Simulation summary

Formula & Space group & System & Theory & Remark & Surface energy [J m⁻²] \\
\hline
Ru$_5$Mo$_2$(0001) slab & R-3m, rhombohedral & d$_{slab}$ = 15.5 Å & r2SCAN+D3(BJ)-ATM+SOC & doubtful: it includes the strain energy of another functional's geometry & 2.16 \\
Ta$_2$Ti$_3$C$_4$(001) slab & C2/m, monoclinic & d$_{slab}$ = 6.5 Å & SevenNet-l3i5 (machine-learned potential) & - & 2.25 \\
InZnZr$_4$C$_2$(11-20) slab & P-6m2, hexagonal & d$_{slab}$ = 8.3 Å & GGA-PBEsol & - & 1.94 \\
B$_4$PAs$_2$Sb(11-20) slab & R3m, rhombohedral & d$_{slab}$ = 5.1 Å & HSE06 hybrid DFT & doubtful: it includes the strain energy of another functional's geometry & 1.51 \\
CuRh$_5$Y$_6$(010) slab & Cmmm, orthorhombic & d$_{slab}$ = 21.5 Å & r2SCAN meta-GGA & - & 1.31 \\
InAg$_4$Au(010) slab & Cmmm, orthorhombic & d$_{slab}$ = 12.5 Å & r2SCAN meta-GGA & - & 1.09 \\
Ti4CN3 & P2/c & (010) surface, 12.0 Å film & HSEsol & doubtful: it includes the strain energy of another functional's geometry & 3.15 \\
corundum-type V$_2$O$_3$(10-11) slab & - & d$_{slab}$ = 7.9 Å & GGA-PBEsol & doubtful & 1.47 \\